First-principles data

[DFT-r2SCAN] Li₃MgGeP₃ (Cm): shear modulus G = 34 GPa, Young's modulus of elasticity = 84 GPa
[DFT-r2SCAN] ZnAl₂SnP₄ (I4̄2m): shear modulus G = 47 GPa, Young's modulus of elasticity = 119 GPa
[DFT-r2SCAN] ScTiCN (P4/mmm): shear modulus G = 185 GPa, Young's modulus of elasticity = 438 GPa
[DFT-PBEsol] Pd₂Al (Fm3̄m): shear modulus G = 44 GPa, Young's modulus of elasticity = 121 GPa
[r2SCAN+rVV10] DyGaI3Br (P21/c): shear modulus G = 5 GPa, Young's modulus of elasticity = 13 GPa
[r2SCAN+rVV10] Mg₄TeSe₃ (R3m): shear modulus G = 16 GPa, Young's modulus of elasticity = 43 GPa
[DFT-r2SCAN] Bi₂SnS₄ (Pnma): shear modulus G = 10 GPa, Young's modulus of elasticity = 26 GPa
[r2SCAN+rVV10] MgBe3Se4 (I-42m): shear modulus G = 39 GPa, Young's modulus of elasticity = 99 GPa
[r2SCAN+U] pyroxmangite (MnSiO₃): shear modulus G = 47 GPa, Young's modulus of elasticity = 122 GPa
[r2SCAN+rVV10] LiMg₄Pd₄GeSb₃ (Pmm2): shear modulus G = 38 GPa, Young's modulus of elasticity = 100 GPa
[DFT-r2SCAN] CaMnNI (Pmmn): shear modulus G = 21 GPa, Young's modulus of elasticity = 51 GPa
[r2SCAN+rVV10] Rb₃LiBr₄ (C2/m): shear modulus G = 7 GPa, Young's modulus of elasticity = 18 GPa
[DFT-r2SCAN] MnB₄ (P6₃/mmc): shear modulus G = 225 GPa, Young's modulus of elasticity = 529 GPa
[DFT-r2SCAN] Ca₃Ga₄C₆ (P6/mmm): shear modulus G = 69 GPa, Young's modulus of elasticity = 166 GPa
[DFT-r2SCAN] Mn₄Ga₃Ge (I4/mmm): shear modulus G = 64 GPa, Young's modulus of elasticity = 157 GPa
[r2SCAN+U] Er₂Mo₂O₇ (P1): shear modulus G = 81 GPa, Young's modulus of elasticity = 208 GPa